Rh3NiAl6 (No. 38) (at 12 GPa) was studied in HSE06, where its D(E) averaged from about 0.2 eV below to about 0.2 eV above EF equals 0.332 states/eV per atom.

Within SCAN, AgCuAu2Sn2 (No. 71) (+2% uniaxial strain along [100]) is found to have a D(E) averaged from about 0.2 eV below to about 0.2 eV above EF of 0.310 states/eV per atom.

CoZn (Pmmn) (on the lattice of PdZn) was studied in PBEsol, where its D(E) averaged from about 0.2 eV below to about 0.2 eV above EF equals 0.919 states/eV per atom, its average band velocity magnitude at EF equals 2.767 10⁵ m/s, its spin polarization near the Fermi level equals -59.73 % and its highest spin moment of any atom equals 1.596 μ_B.

Within WC, Zr2Ti4GeAs2 (Amm2) is found to have a D(E) averaged from about 0.2 eV below to about 0.2 eV above EF of 0.549 states/eV per atom.

LuIrSi3 (I4mm) was studied in LDA, where its D(E) averaged from about 0.2 eV below to about 0.2 eV above EF equals 0.278 states/eV per atom.

Within HSE06, TaPt6Sn (P4/mmm) is found to have a D(E) averaged from about 0.2 eV below to about 0.2 eV above EF of 0.379 states/eV per atom.

Within SCAN, Zr2Ru3PdSi2Ge (No. 38) (remark: doubtful: the average over energy may be far from the value at the Fermi level itself, and can even change the other way) is found to have a D(E) averaged from about 0.2 eV below to about 0.2 eV above EF of 0.592 states/eV per atom.

Within LDA, SrPd2CdAl (I-4m2) (on the lattice of SrPd2GaAl) is found to have a D(E) averaged from about 0.2 eV below to about 0.2 eV above EF of 0.425 states/eV per atom.

Ti3V2Hf3 (Immm) (at 8 GPa) was studied in PBEsol, where its D(E) averaged from about 0.2 eV below to about 0.2 eV above EF equals 1.664 states/eV per atom.

InAu2Sb (No. 123) (+1% uniaxial strain along [100], other dimensions held) was studied in HSE06, where its D(E) averaged from about 0.2 eV below to about 0.2 eV above EF equals 0.339 states/eV per atom and its average band velocity magnitude at EF equals 11.83 10⁵ m/s.

Sn2In2Te5 (P-3m1) was studied in MVS, where its D(E) averaged from about 0.2 eV below to about 0.2 eV above EF equals 0.116 states/eV per atom.

Within TASK, BaMnAs (No. 129) is found to have a D(E) averaged from about 0.2 eV below to about 0.2 eV above EF of 0.418 states/eV per atom, a spin polarization near the Fermi level of -56.74 % and a highest spin moment of any atom of 4.010 μ_B.

MnCo7 (No. 187) was studied in r2SCAN, where its D(E) averaged from about 0.2 eV below to about 0.2 eV above EF equals 0.858 states/eV per atom, its spin polarization near the Fermi level equals -67.92 % and its highest spin moment of any atom equals 3.406 μ_B.

Within LDA, CaCr2In4 (No. 139) (remark: not the ground state) is found to have a D(E) averaged from about 0.2 eV below to about 0.2 eV above EF of 0.684 states/eV per atom, a spin polarization near the Fermi level of -21.03 % and a highest spin moment of any atom of 3.310 μ_B.

Within MVS, CoAg3Sn4 (No. 164) is found to have a D(E) averaged from about 0.2 eV below to about 0.2 eV above EF of 0.389 states/eV per atom.

CaMgCo4 (No. 216) was studied in LDA, where its D(E) averaged from about 0.2 eV below to about 0.2 eV above EF equals 1.502 states/eV per atom, its spin polarization near the Fermi level equals -50.75 %, its highest spin moment of any atom equals 1.253 μ_B, its MCA energy (positive for easy-axis anisotropy) equals 0.000 meV per atom, its magnetocrystalline anisotropy constant K (K > 0 for an easy axis) equals 0.000 MJ/m³ and its orbital moment m_orb of the most strongly magnetic element equals 0.098 μ_B.

Within WC, Rh3PtCu3 (No. 160) is found to have a D(E) averaged from about 0.2 eV below to about 0.2 eV above EF of 1.366 states/eV per atom.

Ti2Ag (No. 139) (+1.5% uniaxial strain along [100]) was studied in MN12-L, where its D(E) averaged from about 0.2 eV below to about 0.2 eV above EF equals 0.531 states/eV per atom and its average band velocity magnitude at EF equals 3.931 10⁵ m/s.

Within r2SCAN, ordered Sb1.5P1.5AsAl (No. 160) is found to have a D(E) averaged from about 0.2 eV below to about 0.2 eV above EF of 0.297 states/eV per atom.

Within HSE06+D3(BJ), 1T-tantalum(IV) sulfide (-1.5% uniaxial strain along [11-20]) is found to have a D(E) averaged from about 0.2 eV below to about 0.2 eV above EF of 0.384 states/eV per atom and an average band velocity magnitude at EF of 6.791 10⁵ m/s.

B5NAs4 (R3m) was studied in r²SCAN-L, where its D(E) averaged from about 0.2 eV below to about 0.2 eV above EF equals 0.029 states/eV per atom.

Within LDA, Ti2Ga (Cmcm) (+4.5% shear strain between [001] and [100]) (remark: doubtful: the average over energy may be far from the value at the Fermi level itself, and can even change the other way) is found to have a D(E) averaged from about 0.2 eV below to about 0.2 eV above EF of 1.052 states/eV per atom.

Within HSE06, Sc2Au4Cd3 (P-3m1) is found to have a D(E) averaged from about 0.2 eV below to about 0.2 eV above EF of 0.433 states/eV per atom.

V6GaPt (No. 200) was studied in SCAN, where its D(E) averaged from about 0.2 eV below to about 0.2 eV above EF equals 1.128 states/eV per atom.

Within PBEsol, Cs2AgGeBr5Cl (I4mm) (on the lattice of Cs2AgPbBr5Cl) is found to have a D(E) averaged from about 0.2 eV below to about 0.2 eV above EF of 0.148 states/eV per atom, an elastic stiffness constant C11 of 27.06 GPa, an elastic stiffness constant C12 of 9.53 GPa, an elastic stiffness constant C13 of 11.16 GPa, an elastic stiffness constant C33 of -0.06 GPa and an elastic stiffness constant C44 of 9.46 GPa.

Within vdW-DF, MoZrCSi (No. 160) (at 3 GPa) is found to have a D(E) averaged from about 0.2 eV below to about 0.2 eV above EF of 0.358 states/eV per atom and an average band velocity magnitude at EF of 2.833 10⁵ m/s.

Within LDA, TaCo4Al3 (I4/mmm) is found to have a D(E) averaged from about 0.2 eV below to about 0.2 eV above EF of 0.610 states/eV per atom, a spin polarization near the Fermi level of 17.58 %, a highest spin moment of any atom of 0.441 μ_B, a MCA energy (positive for easy-axis anisotropy) of 0.037 meV per atom, a magnetocrystalline anisotropy constant K (K > 0 for an easy axis) of 0.496 MJ/m³ and an orbital moment m_orb of the most strongly magnetic element of 0.019 μ_B.

Within r2SCAN, Heusler MnCo2Si (No. 225) is found to have a D(E) averaged from about 0.2 eV below to about 0.2 eV above EF of 0.276 states/eV per atom, an average band velocity magnitude at EF of 5.708 10⁵ m/s, a spin polarization near the Fermi level of 98.75 %, a Hill shear modulus of 128.4 GPa, a modulus of elasticity (Hill average) of 326.0 GPa and an elastic stiffness constant C11 of 352.9 GPa.

WTa2S2Te4 (No. 156) was studied in r²SCAN+D3(BJ), where its D(E) averaged from about 0.2 eV below to about 0.2 eV above EF equals 0.846 states/eV per atom.

Within r2SCAN, MnCo5Ga4 (No. 123) (remark: doubtful: the cell isn't fully relaxed) is found to have a D(E) averaged from about 0.2 eV below to about 0.2 eV above EF of 0.355 states/eV per atom, a spin polarization near the Fermi level of 12.45 %, a Hill shear modulus of 91.29 GPa, a modulus of elasticity (Hill average) of 234.1 GPa, an elastic stiffness constant C11 of 238.2 GPa and an elastic stiffness constant C12 of 148.4 GPa.

Rb2TiCl5 (P4/mmm) was studied in PBEsol, where its D(E) averaged from about 0.2 eV below to about 0.2 eV above EF equals 0.314 states/eV per atom, its spin polarization near the Fermi level equals 100 % and its highest spin moment of any atom equals 0.733 μ_B.

zinc(II) selenide (No. 225) (at 2 GPa) was studied in rSCAN, where its D(E) averaged from about 0.2 eV below to about 0.2 eV above EF equals 0.269 states/eV per atom and its average band velocity magnitude at EF equals 4.287 10⁵ m/s.